compound & space group & theory & result \\
\hline
Rb5Cd2Tl11 & Amm2 & r2SCAN meta-GGA & 4d-projected local density of states at the Fermi level per eV per cadmium atom 0.007; 6s-projected local density of states at the Fermi level per eV per thallium atom 0.036; 6p-projected local density of states at the Fermi level per eV per thallium atom 0.32 \\
Co12Nb2P7 & P-6 & r2SCAN meta-GGA & 4d-projected local density of states at the Fermi level per eV per niobium atom 0.74; 3d-projected local density of states at the Fermi level per eV per cobalt atom 0.45; 3p-projected local density of states at the Fermi level per eV per phosphorus atom 0.094 \\